Computed values

- half-Heusler CoTiSb, Te(Sb), under the most favorable growth conditions for the defect: r²SCAN with HSE06 band edges (remark: further charges may be stable) formation energy with Fermi level in mid gap -0.31 eV
- Ba2SrWO6 [C2/m], Sr on Ba's site, in the growth that favours it most: r²SCAN with HSE06 band edges (remark: further charges may be stable) formation energy with Fermi level in mid gap 0.12 eV